Calculated properties

MnNbTa [Ima2, no. 46]
functional: DFT (r2SCAN)
mean distance from Ta to its 15 nearest neighbours: 3.018 Å